compound  space group  system  functional  remark  theoretical bandgap energy [eV]
orthorhombic AlCu2  Cmcm  -  BEEF-vdW  -  0.00
AlB4N4P  R3m  +2.4% shear strain between [11-20] and [1-100]  rVV10  -  0.00
orthorhombic Zr2CaTeO8  Cmmm  (001)-plane biaxial strain: -1.5%  r2SCAN+rVV10  -  3.09
Nb4Co  I4/m  -  SOGGA11  -  0.00
hexagonal Co3Ir3CrV  P-6m2  -  mBEEF  doubtful  0.00
triclinic AsF4  P1  -  rVV10  -  4.24
InGa2P3  Pmm2  on the lattice of InGa2As3  WC  -  0.35
LiRhS2  P-3m1  -  TASK  -  1.22
VMo  Cmm2  -  DFT (r2SCAN)  -  0.00
ZnAl2Te4  P-42m  -  GW (G0W0@HSE06)  -  2.62
Cs2InAs  Amm2  -  DFT-LDA  -  0.23
cubic antiperovskite Sr3GeO  Pm-3m  -  AM05  -  0.00